Calculated properties

Calculations on B on the Si site at the coincidence interface between B20 CoSi(001) and O-terminated α-quartz SiO2(0001) (1 solute per 1.54 nm², 8:7 surface unit cell match, twist angle 0°, SiO2 strain 2.9% and 1.8%) with RPBE (remark: not checked against measurements; an idealized interface, with no sites tried inside the SiO2; the partner has distorted; the host has moments that may be an artifact; the interface was relaxed in a higher electronic state) yield an energy change on moving the solute from a substitutional site in bulk CoSi to the most stable segregation site of -1.01 eV. With PBEsol, we obtain for Si substituting for Co at the coincidence interface of B20 CoSi(001) with N-terminated TiN(111) (Γ = 1/1.15 nm⁻² (antisite atoms), 6:15 surface-cell registry, azimuthal rotation 0°, TiN strained 1.5% and -2.4%) (remark: not checked against measurements; an idealized interface, with no sites tried inside the TiN; the interface was relaxed in a higher electronic state) an energy change on moving the solute from a substitutional site in bulk CoSi to the most stable segregation site of -2.98 eV.